ωB97M-V//r²SCAN+rVV10 predicts that the reaction C3H7O* + H* → iPrOH at a full inhibitor layer of isopropanol (bound by iPrOH + OH* → C3H7O* + H2O; 5.0 per nm²) on amorphous HfO2 surface with an OH density of 6.7 nm⁻² (in-plane cell area 1.19 nm²) (remark: r2SCAN+rVV10 missed its lab check on layers' densities and losses; one patch of a glass that a learned potential made) has an activation barrier of 0.63 eV, a ΔE_rxn (adsorbed products) of 0.15 eV, an overall reaction energy to the desorbed, non-interacting products of 1.26 eV and a desorption energy of the gaseous by-product of 1.11 eV. r²SCAN+rVV10 predicts that the etch step (*Si)3Si(CH3) + HF(g) → (*Si)2SiF(CH3) + *SiH (HF breaking the Si-Si back bond) on CH3-passivated Si(111) with one CH3 per outermost Si atom (A_cell = 1.15 nm²) (remark: this method missed its lab check on barriers; a lower path may exist) has an activation barrier relative to the adsorbed reactants of 2.31 eV, a barrier height relative to the separated reactants of 2.15 eV and a reverse barrier height of 2.07 eV. rev-vdW-DF2//r²SCAN+rVV10 predicts that the reaction MoOF4 → MoOF3* + F* on bare W(110) (1.13 nm² cell) (remark: r2SCAN+rVV10 missed its lab check on barriers; a lower path may exist; other bonds change too; the adsorbed molecule has a nearly broken bond) has an activation energy from the adsorbed state of 0.06 eV. r²SCAN+rVV10 predicts that the ligand transfer O* + COCl2 → O-COCl* + Cl*, which hands Cl to a top Mo atom (originally bonded to 6 O) on bare (010) surface of α-MoO3 (1.29 nm² slab cell) (remark: not checked against measurements; the slab may be too thin) has an activation barrier relative to the adsorbed state of 1.71 eV, a TS energy relative to separated reactants of 1.35 eV, an activation energy of the reverse reaction of 1.05 eV and an overall activation barrier (maximum energy increase from any state to a subsequent one) of 1.71 eV. HSE06-D3(BJ)//r²SCAN+rVV10 predicts that the etch step CH3F(g) → CH3 (on 1 O) + F (on 2 Zn) (CH3F breaking its C-F bond) on clean wurtzite ZnO(10-10) surface (A_cell = 1.34 nm²) (remark: not checked against measurements) has an activation barrier relative to the adsorbed reactants of 2.03 eV, a barrier height relative to the separated reactants of 1.52 eV and a reverse barrier height of 2.96 eV. HSE06-D3(BJ)//r²SCAN+rVV10 with a ωB97M-V cluster correction gives the reaction O-H* + SiH2(NHtBu)2 → O-SiH(NHtBu)2* + H2 (first ligand exchange) on OH-terminated amorphous SiO2 (4.1 OH nm⁻²) (A_cell = 1.45 nm²) (remark: r2SCAN+rVV10 missed its lab check on barriers; one patch of a glass that a learned potential made) an energy barrier relative to the adsorbed reactants of 1.86 eV, an ETS relative to the separated reactants of 0.49 eV, a reverse activation energy relative to the adsorbed products of 2.61 eV and an effective barrier with desorption included (largest climb from any state to a later one along the reaction path) of 1.86 eV. optB88-vdW//r²SCAN+rVV10 gives the reaction Mo(cht)(CO)2* + H2 → Mo(cht)(CO)2(H2) (which leaves the surface) on Si3N4 (amorphous, 4.3 NH2/nm² and 4.3 NH/nm²) with the adsorbate from Mo(cht)(CO)3 → Mo(cht)(CO)2* + CO (in-plane cell area 1.16 nm²) (remark: not checked against measurements; a lower path may exist; its edge-sharing tetrahedra may be unusually reactive; one patch of a glass that a learned potential made; the slab has a lower form) an activation energy from the adsorbed state of 1.05 eV and a TS energy relative to separated reactants of 0.95 eV. RPBE//r²SCAN+rVV10 predicts that the reaction C2H5* → H* + C2H4(g) (β-hydride elimination; the group's β H atom goes to a surface P atom that is bonded to its site) at the two atoms of one dimer (In-C2H5 and bare P) on InP (001) (2x4 mixed-dimer reconstruction, otherwise clean) (in-plane supercell area 2.77 nm²) (remark: not checked against measurements) has an activation energy of 1.24 eV and a reverse activation energy from the adsorbed products of 0.46 eV. PBE0-D3(BJ) on r²SCAN+rVV10 geometries predicts that the reaction Ti-O + H2O → Ti-OH + H-O of one molecule with one Ti-O bond in amorphous TiSi2O6 (at one 1.75 Å bond picked for a low transition state, with the attacked Ti bonded to 4 O, and the leaving O to 2 Ti at an angle of 99° to the bond) (remark: barely checked against measurements; a learned potential made the glass; other bonds change too; probably about 0.2 eV too low, to judge by coupled cluster on molecules; the search is unsure in glasses with a metal; the attacked bond doesn't fully break) has an Ea (from the molecule's lowest state next to the bond) of 1.02 eV. rev-vdW-DF2 on r²SCAN+rVV10 geometries predicts that the reaction Si-O + HCl → Si-Cl + H-O of one molecule with one Si-O bond in P-doped silica glass (PSG, atomic P/Si = 1/8, Si32P4O74 supercell) (a single 1.63 Å bond, picked for its low product energy, between the attacked Si (bound to 4 O) and the leaving O (bound to 2 Si, bond angle 137°)) (remark: barely checked against measurements; the glass is a bond-switching model; probably about 0.2 eV too low, to judge by coupled cluster on molecules; the starting state may be no true minimum) has an Ea (from the molecule's lowest state next to the bond) of 2.57 eV. rev-vdW-DF2//r²SCAN+rVV10 gives the reaction Ru(chd)(CO)3 → C9H7O3Ru* + H* (by C-H scission, on the surface's metal atoms; Ru(chd)(CO)3 = tricarbonyl(1,3-cyclohexadiene)ruthenium) on pristine TiN(100) (in-plane cell area 1.16 nm²) (remark: r2SCAN+rVV10 missed its lab check on barriers; a higher saddle may lie on the way) an activation energy from the adsorbed state of 1.25 eV and a TS energy relative to separated reactants of 0.14 eV. rev-vdW-DF2//r²SCAN+rVV10 predicts that the reaction H* + H* → H2(g) (recombinative desorption) at the two atoms of one dimer (Si-H and Ge-H) on otherwise uncovered Si0.75Ge0.25(001)-2×1, commensurate with the silicon lattice at −1.0% strain (in-plane supercell area 2.36 nm²) (remark: r2SCAN+rVV10 missed its lab check on barriers; a higher saddle may lie on the way; one random arrangement of the alloy; other bonds change too; the surface rearranged as it relaxed) has an activation energy of 1.80 eV and a reverse activation energy from the adsorbed products of 0.61 eV. rev-vdW-DF2//r²SCAN+rVV10 gives the reaction GeH4(g) → GeH3* + H* (dissociative adsorption) at the two atoms of one dimer (bare Ge and bare Ge) on bare Ge(001)-2×1 surface (in-plane supercell area 2.56 nm²) (remark: r2SCAN+rVV10 missed its lab check on barriers) an activation barrier relative to the adsorbed state of 0.67 eV, a transition state energy with respect to the isolated reactants of 0.36 eV, an activation energy of the reverse reaction of 1.64 eV and an effective energy barrier (largest climb from any state to any later state on the path) of 0.67 eV. PBE0-D3(BJ) on r²SCAN+rVV10 geometries gives the reaction Al-O + H2 → Al-H + H-O of one molecule with one Al-O bond in amorphous phase of Al2O3 (for one representative 1.83 Å Al–O bond, attacked Al coordinated by 5 O, leaving O by 3 Al, at 98° and 107° to the breaking bond) (remark: barely checked against measurements; a learned potential made the glass; probably about 0.2 eV too low, to judge by coupled cluster on molecules; the search is unsure in glasses with a metal; includes the molecule's move from another atom, where it may react more easily) an Ea (from the molecule's lowest state next to the bond) of 1.38 eV. rev-vdW-DF2//r²SCAN+rVV10 gives the reaction [C4H12NSi]H* + Hf(NMe2)4 → [C4H12NSi]Hf(NMe2)3* + HNMe2 (Hf(NMe2)4 = tetrakis(dimethylamido)hafnium) at a full inhibitor layer of bis(dimethylamino)dimethylsilane (bound by SiMe2(NMe2)2 + 2 H* → SiC4H13N* + C2H7N; 2.0 per nm²) on model native oxide of W: a-WO3, 4.1 OH nm⁻² (in-plane cell area 1.46 nm²) (remark: not checked against measurements; a structure isn't fully relaxed; from a constrained structure, not a true saddle; one patch of a glass that a learned potential made; the reference layer relaxed to a lower form) an activation energy from the adsorbed state of 1.35 eV. RPBE//r²SCAN+rVV10 predicts that the reaction O-H* + SiMe3(NMe2) → O-SiMe3* + HNMe2 (first ligand exchange) on GaN(0001), with OH on three in four of the top Ga atoms and H2O on the rest (1.05 nm² cell) (remark: r2SCAN+rVV10 missed its lab check on barriers; a lower path may exist; the polar slab has an unscreened field) has an activation barrier relative to the adsorbed state of 1.96 eV, a transition state energy with respect to the isolated reactants of 2.30 eV, a reverse activation energy from the adsorbed products of 1.87 eV and an overall reaction barrier, maximum energy rise from any state to a subsequent state, including product desorption of 2.30 eV. r²SCAN+rVV10 gives the reaction SiMe3(NMe2) → SiC4H12N* + CH3* (SiMe3(NMe2) = (dimethylamino)trimethylsilane) on clean Mo(110) surface (in-plane cell area 1.12 nm²) (remark: this method missed its lab check on barriers) an activation energy from the adsorbed state of 0.48 eV and a TS energy relative to separated reactants of -0.85 eV. optB88-vdW//r²SCAN+rVV10 predicts that the reaction Ge-H* + GeH4 → Ge-GeH3* + H2 on (2×1)-reconstructed Si0.5Ge0.5(100) with each dimer atom capped by one H (in-plane cell area 1.22 nm²) (remark: r2SCAN+rVV10 missed its lab check on barriers; one random arrangement of the alloy) has an activation energy from the adsorbed state of 1.82 eV and a TS energy relative to separated reactants of 1.54 eV. rev-vdW-DF2//r²SCAN+rVV10 predicts that the reaction O-H* + GeH4 → O-GeH3* + H2 on amorphous Si2N2O (1.7 NH2/nm², 3.4 OH/nm², 3.4 NH/nm²) (in-plane cell area 1.18 nm²) (remark: r2SCAN+rVV10 missed its lab check on barriers; its edge-sharing tetrahedra may be unusually reactive; one patch of a glass that a learned potential made; the slab has a lower form) has an activation energy from the adsorbed state of 1.48 eV and a TS energy relative to separated reactants of 1.24 eV. RPBE//r²SCAN+rVV10 gives the reaction OH* → O* + H* (decomposition of an adsorbed fragment; the group's H moves to a surface N atom that is three or more bonds from its site, and its O atom bonds to a surface Al atom that is two bonds from its site) at two bonded surface atoms (Al-OH and N-H) on otherwise clean AlN(11-20) (1.07 nm² cell) (remark: r2SCAN+rVV10 missed its lab check on barriers) an activation energy of 1.38 eV and an activation barrier for the reverse reaction of 0.15 eV. HSE06-D3(BJ)//r²SCAN+rVV10 predicts that the reaction Cl* + H* → HCl(g) (recombinative desorption) at neighbouring atoms of two dimers in one row (Si-Cl and Si-H) on H-covered silicon (001) surface with 2×1 periodicity, apart from the reaction site, containing one Sb atom in the nearest like top-layer site not bonded to the reaction site (Sb with no H attached, in-plane cell area 2.36 nm2) (remark: r2SCAN+rVV10 missed its lab check on barriers) has an activation energy of 2.97 eV, a reverse activation energy from the adsorbed products of 0.04 eV and an overall reaction barrier, maximum energy rise from any state to a subsequent state, including product desorption of 3.16 eV. HSE06-D3(BJ)//r²SCAN+rVV10 gives the reaction PH3(g) → PH2* + H* (dissociative adsorption; PH2 goes to the Ga atom and H to the As atom) at two bonded surface atoms (bare Ga and bare As) on clean Al0.5Ga0.5As (110) (in-plane supercell area 1.36 nm²) (remark: r2SCAN+rVV10 missed its lab check on barriers; one random arrangement of the alloy) an activation barrier relative to the adsorbed state of 1.45 eV, a transition state energy with respect to the isolated reactants of 0.49 eV and an activation energy of the reverse reaction of 1.17 eV. r²SCAN+rVV10 predicts that the etch step *Ir + *OH + HCl(g) → *Ir-Cl + H2O(g) (HCl turning OH into H2O; once the site has reacted with 1 HCl) on bare IrO2(110) (1.20 nm² cell) (remark: not checked against measurements; no saddle was found) has a ΔE‡ relative to the initial state of 0.00 eV. RPBE//r²SCAN+rVV10 gives the ligand transfer F* + BCl3 → Cl* + BFCl2, which hands Cl to the added Al atom (originally bonded to 5 F; already with 2 Cl in place of as many F) on α-AlF3(01-12) with an added AlF3 monomer (1.92 nm² slab cell) (remark: r2SCAN+rVV10 missed its lab check on barriers; a higher saddle may lie on the way; the barrier may be largely the molecule's release from another site) an activation barrier relative to the adsorbed state of 1.11 eV, a TS energy relative to separated reactants of 1.28 eV and an overall activation energy with desorption included, taken as the largest climb from any state to a later one of 1.28 eV.